NaCuInS3 (Imm2)
functional: PBEsol+D3(BJ)
density of electronic states g(E) within roughly 0.2 eV on either side of the Fermi level: 0.427 states/eV per atom

Ta3PtSi4 (Pm), -1% biaxial strain in the (001) plane
functional: DFT-PBEsol
density of electronic states g(E) within roughly 0.2 eV on either side of the Fermi level: 0.494 states/eV per atom
elastic strain energy: 1.411 meV/atom
direction-averaged in-plane stress σip (positive for tension): -1.495 GPa

Na4Zn2CS2 (P4/mmm, No. 123)
functional: DFT (LDA)
density of electronic states g(E) within roughly 0.2 eV on either side of the Fermi level: 0.297 states/eV per atom

GdCu (Pm-3m)
functional: DFT (LDA)
remark: doubtful
density of electronic states g(E) within roughly 0.2 eV on either side of the Fermi level: 0.923 states/eV per atom
spin polarisation in the vicinity of the Fermi level: -17.58 %

TaNbCo6 (P4/mmm)
functional: DFT-PBEsol
density of electronic states g(E) within roughly 0.2 eV on either side of the Fermi level: 0.987 states/eV per atom
isotropic shear modulus μ (Hill approximation): 146.5 GPa
Young's modulus E in the Hill approximation: 371.9 GPa
elastic stiffness constant C11: 406.9 GPa
elastic stiffness constant C12: 199.3 GPa
elastic stiffness constant C13: 199.1 GPa

Hg2H (P-3m1, No. 164)
functional: DFT-PBE
density of electronic states g(E) within roughly 0.2 eV on either side of the Fermi level: 0.235 states/eV per atom
average band velocity magnitude at EF: 11.21 10⁵ m/s

fcc molybdenum
functional: DFT (LDA)
density of electronic states g(E) within roughly 0.2 eV on either side of the Fermi level: 1.230 states/eV per atom
average band velocity magnitude at EF: 5.568 10⁵ m/s

AgAl (P-6m2)
functional: PW91
density of electronic states g(E) within roughly 0.2 eV on either side of the Fermi level: 0.259 states/eV per atom
average band velocity magnitude at EF: 10.22 10⁵ m/s